Simulation summary

compound, system, method, remark, result
gaseous IrCl3Br, name: bromotrichloroiridium, G0W0@ωB97X-D3(BJ)//ωB97X-D3(BJ), not checked against measurements; a ground state's spin is unsure, "IE of occupied level 19, numbered from the top with degenerate levels merged 14.4 eV; IE of occupied level 20, numbered from the top with degenerate levels merged 14.7 eV; IE of occupied level 21, numbered from the top with degenerate levels merged 15.0 eV; IE of occupied level 22, numbered from the top with degenerate levels merged 15.5 eV; IE of occupied level 23, numbered from the top with degenerate levels merged 15.7 eV; IE of occupied level 24, numbered from the top with degenerate levels merged 16.0 eV"
gaseous Ga(NEt2)2, name: bis(diethylamido)gallium, G0W0@ωB97X-D3(BJ)//ωB97X-D3(BJ), not checked against measurements, "IE of occupied level 19, numbered from the top with degenerate levels merged 16.1 eV; IE of occupied level 20, numbered from the top with degenerate levels merged 18.7 eV; IE of occupied level 21, numbered from the top with degenerate levels merged 19.0 eV; IE of occupied level 22, numbered from the top with degenerate levels merged 20.4 eV; IE of occupied level 23, numbered from the top with degenerate levels merged 22.6 eV; IE of occupied level 24, numbered from the top with degenerate levels merged 22.7 eV"
gaseous RhOBr2, name: dibromooxorhodium, G0W0@ωB97X-D3(BJ)//ωB97X-D3(BJ), not checked against measurements, "IE of occupied level 19, numbered from the top with degenerate levels merged 16.4 eV; IE of occupied level 20, numbered from the top with degenerate levels merged 24.4 eV; IE of occupied level 21, numbered from the top with degenerate levels merged 29.7 eV; IE of occupied level 22, numbered from the top with degenerate levels merged 30.7 eV"
gaseous Ga(EtCp)Me, name: (ethylcyclopentadienyl)(methyl)gallium, G0W0@ωB97X-D3(BJ)//ωB97X-D3(BJ), not checked against measurements, "IE of occupied level 19, numbered from the top with degenerate levels merged 21.6 eV; IE of occupied level 20, numbered from the top with degenerate levels merged 22.0 eV; IE of occupied level 21, numbered from the top with degenerate levels merged 22.2 eV; IE of occupied level 22, numbered from the top with degenerate levels merged 24.9 eV; IE of occupied level 23, numbered from the top with degenerate levels merged 25.1 eV; IE of occupied level 24, numbered from the top with degenerate levels merged 25.1 eV"